First-principles data

According to HSE06+D3, monoclinic SrSn3S4 (strontium tin sulfide) in P21/m, no. 11 (spin-restricted) has a V/N of 23.3 Å3/atom.
According to the study of adsorption in HSE06+D4 (starting from r2SCAN's structures), a (110) slab of orthorhombic La5Ni2Al3 intermetallic in Cmcm, no. 63 has an adsorption energy ΔE_H calculated with HSE06+D4 of -1.00 eV, a HSE06-D4 adsorption energy of CO of -3.23 eV and a HSE06+D4 adsorption energy difference ΔE_H* − ΔE_CO* of 2.23 eV.
According to the study of adsorption in HSE06 (starting from r2SCAN+rVV10's structures), the (010) surface of BaAg2SiTe4 in I222 has an oxygen adsorption energy calculated with the HSE06 hybrid functional of 0.73 eV, a sulfur adsorption energy calculated with the HSE06 hybrid functional of 0.30 eV and a HSE06 adsorption energy of O relative to that of S of 0.43 eV.
At the r2SCAN+rVV10 level, a (100) slab of orthorhombic praseodymium gallate (remark: about 0.7 eV less on a face of like energy; 4f levels left out) shows an electron affinity χ from a semilocal functional of 2.44 eV and a semilocal ionization energy of 6.99 eV.
At the hybrid DFT (HSE06) level, the point defect V(O)⁰ in rhombohedral cadmium metastannate shows a change in total cell magnetization due to one vacancy of 0.00 μB.
At the hybrid DFT (HSE06) level, zincblende aluminum arsenide in F-43m, no. 216 shows a HSE06 hole complexity factor of 2.1, a smallest eigenvalue of the HSE06 hole effective mass tensor of 0.56 m₀, a HSE06 hole effective mass along the heaviest direction of 0.56 m₀, a minimum same-k energy spacing between the topmost valence band and the next near the valence band maximum in HSE06 of 0.00 eV, an assured hole complexity factor calculated with the HSE06 hybrid functional of 2.1 and an assured m*_DOS,h (HSE06) of 0.92 m₀.
At the DFT (r2SCAN) level, FeSi in Pm-3m shows a ρ of 6.87 g cm⁻³, a ΔE vs. competing phases of 7 meV/atom, an atomisation energy per atom of 4.94 eV per atom and a N(EF) of 0.13 per eV per atom. Experiment gives FeSi (P213) a density of 6.1 g/cm³ (300 K).
According to hybrid DFT (HSE06), Ag2AlBS4 in I-4 has a theoretical E_gap of 3.21 eV.
At the DFT (r2SCAN) level, the (13-3) surface of Cu2SiSe3 in Cc (remark: may be polar) shows a specific surface energy of 0.36 J m⁻².
According to r2SCAN+rVV10, orthorhombic Sr3CdO4 (strontium cadmium oxide) in Cmmm, no. 65 has a bulk modulus K of 106 GPa.
According to DFT (r2SCAN), spinel CdIn2O4 in Fd-3m has a ρ of 6.93 g cm⁻³, a ΔE vs. competing phases of -17 meV/atom and an atomisation energy per atom of 4.14 eV per atom. As measured, CdIn2O4 (Fd-3m) has a density of 6.92 g/cm³ (spinel, powder).
At the DFT (r2SCAN) level, triclinic ErSbO4 in P-1, no. 2 (remark: 4f levels left out) shows a theoretical E_gap of 3.28 eV.
According to DFT-PBEsol, tetragonal ordered Cu2Cd0.875Zn0.125O4 in I-4, no. 82 has a V/N of 10.5 Å3/atom.
According to hybrid DFT (HSE06), tetragonal Sc2MoO6 (scandium molybdenum oxide) in P42/mnm, no. 136 has a theoretical Eg (direct) of 3.10 eV and a theoretical band-gap energy (incl. SOC) of 3.08 eV.
According to r2SCAN+rVV10, a (100) slab of cubic AgSe2 (silver selenide) in Pa-3, no. 205 has a specific surface energy of 0.40 J m⁻².
According to DFT (r2SCAN), Gd2MnAl4Si2 in I4/mmm has a bulk modulus K of 88 GPa.
According to DFT-PBEsol, a (061) slab of orthorhombic MgZr8 intermetallic in Cmcm, no. 63 has a specific surface energy of 1.66 J m⁻².
At the r2SCAN+rVV10 level, tetragonal Ag2CuTaTe4 (silver copper tantalum telluride) in P-42m, no. 111 shows a ρ of 6.79 g cm⁻³, a ΔE vs. competing phases of -4 meV/atom and an atomisation energy per atom of 3.85 eV per atom.
According to r2SCAN+rVV10, monoclinic La6Ir2O (lanthanum iridium oxide) in P21/c, no. 14 has a bulk modulus K of 56 GPa.
According to DFT-PBEsol, rhombohedral Y2Hf2N3 (yttrium hafnium nitride) in R-3m, no. 166 has a net magnetization of 0.00 μB/atom.
At the DFT (r2SCAN) level, a (10-10) slab of trigonal La2Al7 intermetallic in P-3m1, no. 164 shows a specific surface energy of 0.96 J m⁻².
According to DFT (r2SCAN), hexagonal ErTa7O19 (erbium tantalum oxide) in P-6c2, no. 188 has a V/N of 12.3 Å3/atom.
According to r2SCANh, ZrSn15O32 in Fmmm has a theoretical E_gap of 3.01 eV.
According to r2SCAN+rVV10, orthorhombic V2P (divanadium phosphide) in Pnma, no. 62 has a ρ of 5.90 g cm⁻³, a ΔE vs. competing phases of -9 meV/atom, an atomisation energy per atom of 5.36 eV per atom and a N(EF) of 0.64 per eV per atom.
According to r2SCAN+rVV10, tetragonal Ag4Cd intermetallic in I4/m, no. 87 has a bulk modulus K of 106 GPa.
According to r2SCAN+rVV10, monoclinic CdSnBr4 (cadmium tin bromide) in C2/m, no. 12 has a net magnetization of 0.00 μB/atom.
At the DFT (r2SCAN) level, a (010) slab of orthorhombic ZrNb2C3 (zirconium niobium carbide) in Immm, no. 71 shows a work function of 3.41 eV.
At the DFT (r2SCAN) level, monoclinic SiTeS in P21/c, no. 14 shows a ρ of 3.32 g cm⁻³, a ΔE vs. competing phases of 24 meV/atom and an atomisation energy per atom of 3.71 eV per atom.
According to DFT (r2SCAN), NiAuIn2 in P-3m1 has a bulk modulus K of 98 GPa.
According to DFT (r2SCAN), monoclinic ordered Sn0.5Ge0.5O2 in P21/c, no. 14 has a V/N of 10.6 Å3/atom.
According to HSE06 with spin-orbit coupling where it matters, at 300 K, tetragonal ordered Cu2Cd0.5Zn0.5SnS4 in P-42m, no. 111 has a hole density-of-states effective mass (HSE06) of 1.55 m₀.
At the DFT (r2SCAN) level, cubic Mg4Pd7Ga6 intermetallic in Im-3m, no. 229 shows a net magnetization of 0.00 μB/atom.